First-principles data

With HISS, we obtain for substitutional lanthanum on the hafnium site (La$_{\mathrm{Hf}}$) in ordered Hf$_{0.5}$Zr$_{0.5}$O$_{2}$ [Pc, no. 7] (total magnetization (μB): 1 for q = 0, 0 for q = -1) (remark: the same atoms are lower as another defect; the host also self-traps holes; such values missed their lab check) an E$_{abs}$ for hole photoemission to the valence band from q = 0 (vertical) of 2.65 eV.